Q: What does GGA-PBEsol give for neutral v_Ti in intermetallic TiV5Sn2 (space group P-4m2) (32-atom cell, chemical potentials of the pure elements)?
A: The formation energy is 2.16 eV.

Task: estimate the r²SCAN result for the (100) surface of Ta3Mo (space group C2/m) (13.8 Å film).
Answer: density of states within about 0.2 eV of the Fermi level 1.065 states/eV per atom

Q: What does PET-OMat-S (machine-learned potential) give for Sb_Te in Ga2Se2Te (space group I4_1md) (1 out of 6)?
A: The substitution energy is 1.21 eV.

Task: estimate the GGA-PBEsol result for La6Ga2BC (space group Cm).
Answer: formation energy -0.21 eV/atom

Task: estimate the r2SCAN+rVV10 result for the (0001) surface of intermetallic Co3Ni3Cu (space group P6_3/m) (film thickness 10.0 Å) (remark: doubtful: it includes the strain energy of another functional's geometry).
Answer: surface energy 2.45 J/m2

Task: estimate the r²SCAN result for Sb substituting for Si in YCuSi (space group Pmmm) (1 in 8).
Answer: density of states within about 0.4 eV of the Fermi level 0.442 states/eV per atom

Q: What does TM give for Mg2HgSe3 (space group Cc)?
A: The calculated widest gap near the Fermi level is 1.481 eV and the calculated gap between filled and empty levels is 1.481 eV.

Q: What does HSE give for Ru substituting for Nb in AlB2-type NbB2 (space group P6/mmm) (25% Ru)?
A: The density of states within about 0.4 eV of the Fermi level is 0.235 states/eV per atom.

Q: What does optB88-vdW give for a (110) surface slab of Nb5Pd4As4 (niobium palladium arsenide) (thickness ≈ 7 Å)?
A: The work function is 4.42 eV.

Task: estimate the MACE-MPA-0 (machine-learned potential) result for Bi_Sb in Ga4GeSb2Se (space group I-42m) (1 out of 10).
Answer: substitution energy 0.42 eV

Task: estimate the GGA-PBEsol result for Ba2SiSeS4 (space group Cm).
Answer: hole mass (harmonic mean over directions) 0.773 m_e and energy of mixing from Ba2SiSe5 and Ba2SiS5 in the Cm structure 3.961 meV/atom

Task: estimate the HSE result for the (10-10) surface of Ni6Ge2Si (space group P-62m) (film thickness 11.1 Å).
Answer: calculated band gap 0.00 eV

Task: estimate the r²SCAN result for the (110) surface of intermetallic Ti3Co5Al2 (space group P4/mmm) (film thickness 6.2 Å) (remark: doubtful).
Answer: work function 4.46 eV

Q: What does r2SCAN+rVV10 give for intermetallic NiAu (space group P4/nmm)?
A: The volume is 13.9 Å³/atom.

Task: estimate the rVV10 result for P2Te3 (space group C2/m).
Answer: density of states within about 0.4 eV of the Fermi level 0.211 states/eV per atom, shear modulus (Hill average) 23.82 GPa, Young's modulus (Hill average) 59.38 GPa and Poisson's ratio (Hill average) 0.246

Q: What does r2SCAN+SOC give for a free-standing 2D crystal of In2TeS (space group R3m) (2-layer slab) (remark: doubtful)?
A: The electron affinity is 5.00 eV.

Q: What does HSE give for the (11-20) surface of intermetallic La4Zn3Ga (space group R-3m) (film thickness 7.8 Å) (remark: doubtful: the cell's symmetry or starting geometry may have kept it from a lower structure)?
A: The work function is 3.10 eV.

Q: What does MS0 give for PbFCl-type NdSF?
A: The largest spin moment on one atom is 2.589 μB.

Q: What does HSE give for Au_Hg in wurtzite-stannite SnHgAg2Se4 (1 out of 4) (remark: doubtful: it includes the strain energy of another functional's geometry)?
A: The substitution energy is 1.46 eV.

Q: What does LAK give for P_N (next to 2 Ga and 2 In) in In3Ga2AlN6 (indium gallium aluminum nitride) (space group P2) (1 out of 12) (remark: doubtful: it includes the strain energy of another functional's geometry)?
A: The substitution energy is 1.50 eV.

Q: What does r²SCAN give for Re_Mg (4-fold site) in Mg2SiO4 (space group Cmc2_1) (1 out of 12)?
A: The net spin moment of the cell is 3 μB.

Task: estimate the r2SCAN+D3(BJ)+SOC result for a sheet of Pt2Se3Te (space group Pm) (2 layers) (remark: doubtful).
Answer: electron affinity 4.22 eV

Q: What does r²SCAN give for the (001) surface of Fe5Ni6Ge (space group Immm) (5.2 Å film)?
A: The calculated band gap is 0.00 eV.

Task: estimate the GGA-PBEsol result for Ga3BP4 (space group Pmm2) (remark: doubtful).
Answer: static dielectric constant 12.6

Task: estimate the r²SCAN result for the (100) surface of intermetallic SrZnGa (space group Imm2) (film thickness 6.9 Å).
Answer: work function 3.21 eV

Q: What does LAK give for Zn4HfSn3O12 (zinc hafnium tin oxide) (space group P-1) (remark: doubtful: it includes the strain energy of another functional's geometry)?
A: The energy of mixing from ZnHfO3 and ZnSnO3 in the Pnma structure is -0.278 meV/atom.

Q: What does GGA-PBEsol give for A-type Sm2O3?
A: The magnetic moment is 2.00 μB/atom.

Q: What does GGA-PBEsol give for neutral V_Ba in MnBaCO3F2 (space group P6_3/m) (48-atom cell, chemical potentials of the pure elements)?
A: The formation energy is 5.86 eV.

Q: What does BEEF-vdW give for Mg substituting for Ge (6-fold site) in titanite-type CaGe2O5 (space group C2/c) (1 in 8)?
A: The net spin moment of the cell is 2 μB and the largest spin moment on one atom is 0.587 μB.

Task: estimate the HSE result for the (110) surface of ScNbCo2Sb2 (space group Pmn21) (11.3 Å film).
Answer: ionization potential 4.18 eV

Task: estimate the HISS result for Ga2GeO5 (space group Cmcm).
Answer: calculated smallest direct gap 5.935 eV

Q: What does HSE give for intermetallic Ni2AgAl3 (space group P4/mmm)?
A: The calculated band gap is 0.00 eV.